crystal, symmetry, system, method, remark, result
4H-SiC, P6_3mc, "complex formed by a silicon antisite on the carbon site and vanadium substituting for silicon, 4H polytype, charge +2, spin 1/2, on the hexagonal site of C and the hexagonal site of Si, about Cs symmetry, nucleus: Si with 4 C at 1.82 to 1.95 Å and 1 V at 2.42 Å, 2.42 Å from the atom with the most spin, mean of 2 alike", DD-PBE0 on HSE06 geometries, the isotropic part lacks core polarization, isotropic ²⁹Si hyperfine coupling a 3.29 MHz; axial ²⁹Si hyperfine coupling b (A∥ = a + 2b) -1.29 MHz
"m-Hf0.5Zr0.5O2 (101) slab in vacuum (P21/c, 8 cation layers)", -, "Hf and Zr in alternate planes, with 2 H2O taken up on each face per 41 Å² cell", r²SCAN+rVV10, not checked against measurements, "effective coordination number in cation layer 1 (counted from the surface, mean of both faces) 5.8; effective coordination number in cation layer 2 (counted from the surface, mean of both faces) 6.7; effective coordination number in cation layer 3 (counted from the surface, mean of both faces) 6.6; effective coordination number in cation layer 4 (counted from the surface, mean of both faces) 6.7"
reaction AlH3(N(CH3)3)* → AlH3* + N(CH3)3* on Al/Ir-terminated IrAl(110) precovered with 2.9 CH2CHCH2 per nm², -, 1.02 nm² cell, optB88-vdW//rev-vdW-DF2, "the same calculation in rev-vdW-DF2 missed its lab check on clean surfaces' barriers; the barrier may be far too high, as the path may not begin at the reactant's lowest pose; only an estimate, as no saddle converged", "energy of the transition state relative to the gas-phase reactant -2.09 eV; energy of the transition state less that on the clean surface, both relative to the gas 0.52 eV"
NiCl2(ads) → NiCl(ads) + Cl(ads) over Cl-precovered (6.9 per nm²) Ni/Si-terminated NiSi(111), -, 1.16 nm² cell, harmonic transition-state theory on optB88-vdW//rev-vdW-DF2, "the same calculation in rev-vdW-DF2 missed its lab check on clean surfaces' barriers; the saddle has no imaginary mode on a rigid slab; the layer rearranges into a higher form than its reference, and a lower one may exist", "log10 of the reaction probability per collision from the gas (300 °C, if the layer doesn't block it) 0.0"
reaction Rh(acac)* → Rh* + acac* on Rh(100), -, acac: acetylacetonate, harmonic transition-state theory on optB88-vdW//rev-vdW-DF2, "the same calculation in rev-vdW-DF2 missed its lab check on barriers; the barrier may be too low, as DFT didn't follow the whole path", "log10 of the forward rate constant in s⁻¹ (200 °C) 4.5; log10 of the forward rate constant in s⁻¹ (300 °C) 6.0; log10 of the forward rate constant in s⁻¹ (400 °C) 7.1; log10 of the backward rate constant in s⁻¹ (300 °C, per site at unit coverages) 6.6"
amorphous In-Ga mixed oxide with a molar In-to-Ga ratio of 1:1, -, "O atom (bonded to 2 In and 1 Ga; 2.69 Å from the defect) at interstitial H (charge -1; as H on metal; nearest metals In at 1.8 Å, In at 2.2 Å, In at 2.5 Å, Ga at 3.0 Å and Ga at 3.2 Å)", HSE06 on r²SCAN geometries, such values missed their lab check; a learned potential made the glass; usually not the lowest form at this charge, quadrupole coupling C_Q of ¹⁷O -3.38 MHz
monoclinic HfO2, -, "lead substituting for hafnium (PbHf), charge +1, spin 1/2, about C1 symmetry, nucleus: O with 3 Hf at 2.05 to 2.13 Å, 2.66 Å from the atom with the most spin", DD-PBE0 on HSE06 geometries, -, isotropic ¹⁷O hyperfine coupling a -3.70 MHz; axial ¹⁷O hyperfine coupling b (A∥ = a + 2b) -6.96 MHz; net spin on the atom (in its Voronoi cell) 0.039 electrons
α-BeO, -, "vacant oxygen site (VO), net spin 0 μB at charge +2 and 1 μB at charge +1", r2SCAN, this method missed its lab check, transition level above valence band (+2/+1) 3.12 eV; transition level below conduction band (+2/+1) 5.44 eV
amorphous In-Ga oxide (In:Ga = 1:2), -, "In atom (bonded to 7 O; to 6 O without the defect; 3.79 Å from the defect) at an O vacancy holding one H (charge -1; as H on metal; the missing O was bonded to 1 In and 2 Ga; nearest metals Ga at 1.6 Å, In at 1.7 Å, Ga at 2.1 Å, Ga at 3.2 Å and Ga at 3.8 Å)", HSE06 on r²SCAN geometries, "such values missed their lab check, which had only other elements; a learned potential made the glass; metals trap two of the electrons, and in HSE06 such forms are almost never as stable as charge +1", quadrupole coupling C_Q of ¹¹⁵In 246 MHz
boron in place of an ruthenium atom in amorphous Ru50Zr50, -, mean over sites, r2SCAN, not checked against measurements; a learned potential made the glass, substitution energy (against bulk B and bulk Ru) 0.29 eV
H at an interstitial site in amorphous In-Hf oxide (In:Hf = 5:1 at. ratio), -, "charge -1, with H bonded to In at 1.81 Å, In at 1.82 Å, and 2.37 Å from the nearest O", r2SCAN, a learned potential made the glass; this method's wavenumbers just missed their lab check, highest harmonic wavenumber of H 1936 cm-1; Bader charge of H -0.45 e
amorphous Ga-Zn mixed oxide with a molar Ga-to-Zn ratio of 1:1, -, "O atom (bonded to 2 Ga and 1 Zn; 3.85 Å from the defect) at interstitial H (charge +1; as a hydroxyl; nearest metals Ga at 2.4 Å, Ga at 2.5 Å, Ga at 2.6 Å, Zn at 2.9 Å and Zn at 3.1 Å)", LAK on r²SCAN geometries, such values missed their lab check; a learned potential made the glass; includes a lasting rearrangement of the glass, quadrupole coupling C_Q of ¹⁷O 4.55 MHz
amorphous SiO2 slab bearing 4.1 OH per square nanometer of surface, -, "band of the bend of OH bonded to Si (mixed with the Si-O stretch of OH bonded to Si; motion of the slab's own bonds; one mode per cell) at the reacting site after the step O-H* + SiH2I2 → O-SiH2I* + HI, 1.5 nm² cell", PBEsol, "not checked against measurements; one small patch, and a learned potential made the glass; the product may have lower forms", "infrared intensity (per cell, field normal to the surface) 0.5 km/mol"
solid Y(C12H22NO2)3 (C12H22NO2 has SMILES CCC(C=C([O-])C(C)(C)C)=NCCOC), -, "molecular crystal, space group P21/c, 4 formula units per primitive cell, hypothetical packing copied from the Er analogue", r²SCAN-D4//rev-vdW-DF2, the same calculation in rev-vdW-DF2 missed its lab check on differences between like compounds, static sublimation energy (no vibrations) 167.3 kJ/mol; sublimation enthalpy at 298 K (estimated as the static energy minus 2RT) 162.4 kJ/mol; D4 dispersion part of the static sublimation energy 122.7 kJ/mol
In–N bond cleavage in In(OH)2(H2O)-NHIn(OH)2(H2O) (a cluster model of InN) by F⁻ in aqueous solution, -, "3 further explicit waters, etchant at 1 mol/L, a path on which the metal first binds the new group", B3LYP-D4/C-PCM, "this method missed its lab check; the metal has fewer neighbors than in many solids, so may react far more easily than its film; the metal may hold too few waters; ωB97M-V's barriers on metals are below measured ones; forms with a further bridge, which can be much lower, were left out", Gibbs energy rise at 25 °C (between the two points that set ωB97M-V's barrier) 66.0 kJ/mol
HCO adsorbed on Ru(10-15) precovered with 8.9 O per nm², -, 1.35 nm² cell, r²SCAN+rVV10//rev-vdW-DF2, "the same calculation in rev-vdW-DF2 missed its lab check on clean surfaces; the layer rearranges into a higher form than its reference, and a lower one may exist; the search may have missed a lower arrangement of the layer", "formation energy (against CH4(g), H2O(g) and H2(g)) 1.74 eV; change in adsorption energy from the clean surface (positive if weaker) 1.09 eV"
amorphous In-Ga-Zn-O (In:Ga:Zn = 2:1:1), -, "O atom (bonded to 2 In and 1 Ga at 1.89 to 2.12 Å), defect-free, quenched sample 8", r2SCAN, such values missed their lab check; a learned potential made the glass, quadrupole coupling C_Q of ¹⁷O 4.87 MHz; field-gradient asymmetry η 0.13
alpha-quartz GeO2, P3121, "Mg on Ge's site, net spin 4 μB at charge +2 and 3 μB at charge +1, in a metastable form at charge +1", r2SCAN, it has rearranged away from the named sites; the same atoms are lower as another defect; the spin is unsure; one charge would lose its carrier to a band; such values missed their lab check, "relaxation energy (charge +1, from the geometry of charge +2) 1.14 eV"
α-Al2O3, -, "complex formed by zirconium substituting for aluminum and zirconium substituting for aluminum (ZrAl–ZrAl), charge 0, atom: Zr with 6 O at 2.07 to 2.17 Å and 1 Zr at 2.61 Å, part of the defect", r²SCAN ΔSCF, "such values missed their lab check, which had only other elements; the ground state's spin is unsure; less sure, as charge may have moved towards the hole", core-level Zr 3d binding-energy shift (relative to Zr on Al's site at charge +1) -3.28 eV; final-state (screening) part of the Zr 3d shift (relative to Zr on Al's site at charge +1) -0.54 eV
hexagonal Re, P6_3/mmc, "in tension along [10-10], other stresses relaxed", r2SCAN, "in r2SCAN the structure is unstable, or nearly so, even before it's strained", volume change (at 15% tensile strain) 6.6 %; volume change (at 17.5% tensile strain) 7.9 %; volume change (at 20% tensile strain) 9.2 %; volume change (at 22.5% tensile strain) 10.5 %; volume change (at 25% tensile strain) 11.7 %; volume change (at 27.5% tensile strain) 12.8 %
amorphous InGaZnO4 bearing 6.9 OH groups per square nanometer, -, "surface Ga atom (bonded to 4 O; 1.7 Å below the adsorbate-free surface's top heavy atom) beside the adsorbed product of the step O-In(acac)2* + H2O → O-In(OH)(acac)* + Hacac (earlier: In(acac)3 binds at O-H and loses acac as Hacac), coverage 0.86 per nm²", r²SCAN ΔSCF on r²SCAN+rVV10 geometries, "its lab check passed, but had no case like this; one small patch, and a learned potential made the glass; the surface is metastable, as it has a lower form; its calibration, in a metal, may not carry over; the product may have lower forms", "core-level Ga 2p3/2 binding energy (from the vacuum level of the adsorbate-free surface, calibrated to one measured line) 1121.55 eV"
a free-standing (100) film of 6 cation layers cut from β (C2/m) Ga2O3, -, "indexed on a 12.2 × 3.0 × 5.8 Å cell, 2×1 cell, bare, doped with 1 Si for Ga and 1 N for O per 35 Å² cell, dopants in the middle layers", r²SCAN+rVV10, not checked against measurements, shortest distance from Si to N 1.72 Å; mean change in the bond vectors far from the dopants 0.01 Å
Sn on Ga's site with added H near the interface of amorphous Al2O3 on amorphous InGaZnO4, -, 2.5 Å into the amorphous InGaZnO4 from interface 2, r2SCAN, one site in one model; not checked against measurements, binding energy (positive if bound) relative to a free H atom (Fermi level at the VBM of amorphous InGaZnO4) 4.34 eV; binding energy (positive if bound) relative to a free H atom (Fermi level at mid-gap of amorphous InGaZnO4) 3.58 eV; binding energy (positive if bound) relative to a free H atom (Fermi level at the CBM of amorphous InGaZnO4) 2.83 eV
hexagonal Co, P6_3/mmc, "free-standing 1.19 nm thick (0001) film, 6 atomic layers, with 9.6 F atoms/nm² adsorbed in an ordered layer on the top face, 300 K, current along [11-20]", PBEsol, not checked against measurements, ballistic conductance per width 14.0 G₀/nm; ballistic conductance per cross-sectional area 0.913 ×10¹⁵ S/m²; ratio to the bulk's ballistic conductance per area 0.818; ratio to the bulk's conductivity (at the same constant relaxation time) 0.715; share of the ballistic conductance in the majority spin channel 43 %
"hydrogenated amorphous silicon carbide (a-SiC:H, 42 at.% H, Si40C44H60 cell)", -, "reaction Si-C + H2S → Si-SH + H-C of one molecule with one Si-C bond, at one 1.88 Å bond picked as typical, with the attacked Si bonded to 4 C, and the leaving C to 2 H and 2 Si at angles of 107°, 108° and 111° to the bond", r²SCAN on r²SCAN+rVV10 geometries, not checked against measurements; the glass is a bond-switching model, energy of the molecule beside the bond before it reacts (relative to the free gas and the empty glass) 0.11 eV
ZrF4(100) in the β phase, -, "ligand transfer F* + SiCl4 → Cl* + SiFCl3, which hands Cl to a top Zr atom (originally bonded to 6 F; already with 2 Cl in place of as many F), 1.54 nm² cell", ωB97M-V//r²SCAN+rVV10, not checked against measurements; includes a rearrangement after desorption; other bonds change too, desorption energy of the gaseous product -0.49 eV
CuAu-I ordered In0.5Ga0.5As, P-4m2, "complex formed by carbon substituting for arsenic and tin substituting for indium (CAs–SnIn), an ordered alloy, in its lowest form at each charge", r2SCAN, not checked against measurements, lowest principal value of the elastic dipole (positive if it expands the crystal) (charge 0) -12.3 eV; middle principal value of the elastic dipole (positive if it expands the crystal) (charge 0) -12.2 eV; highest principal value of the elastic dipole (positive if it expands the crystal) (charge 0) -10.3 eV
solid Fe(C9H11O)(C5H5) (C9H11O has SMILES CCCC([O-])=C1C=CC=C1), -, "molecular crystal, space group P212121, 4 formula units per primitive cell", rev-vdW-DF2, this method missed its lab check on differences between like compounds, change in zero-point energy on sublimation -3.4 kJ/mol
cubic CoSi, P2_13, "Br trapped at a vacancy of Si, Br next to 7 Co and 6 Si, including the vacancy's formation, Br taken from HBr with release of H2, removed Si referred to the pure element", r²SCAN+rVV10 on rescaled r²SCAN geometries, not checked against measurements, solution energy (without zero-point energy) 6.03 eV; solution energy (with zero-point energy from r2SCAN) 6.03 eV
shorted metal-ferroelectric-metal structure of Pca2_1 Hf0.5Zr0.5O2(001) with Mo-terminated MoN(0001) as top and bottom electrodes, -, "8 cation planes thick, ordered alloy, NiAs-type MoN strained to fit the film, abrupt single-domain model, polarization counted from cubic fluorite", LDA on r²SCAN+rVV10 geometries, the same calculation in HSE06 missed its lab check; the electrode is strained by up to 8.1%, electron barrier (interface that the polarization points away from) 0.98 eV; electron barrier (interface that the polarization points toward) 1.89 eV; hole barrier (interface that the polarization points away from) 3.02 eV; hole barrier (interface that the polarization points toward) 2.10 eV
orthorhombic TiSi2, Cmcm, "ruthenium diffusion via vacancies, on Ti's site, paired with a vacancy of Ti, axes a < c < b", r2SCAN, -, Bader charge of Ru (at the transition state) -1.31 e; magnetic moment of Ru (at the transition state) 0 μB; relaxation volume (at the transition state) 11.9 Å³; shortest Ru-Si distance (at the transition state) 2.26 Å; shortest Ru-Ti distance (at the transition state) 2.90 Å
the second transition state in the aqueous cleavage of the Ge-O bond of Ge(OH)3-OGe(OH)3 (a cluster model of GeO2) by F⁻, -, "6 further explicit waters, etchant at 1 mol/L, associative path; at this point: Ge-O breaks", ωB97M-V/SMD//B3LYP-D4, -, Ge-O Wiberg bond order (bond to the leaving group) 0.10; intrinsic atomic orbital charge on the central Ge 1.80 e; intrinsic atomic orbital charge on the leaving O -0.97 e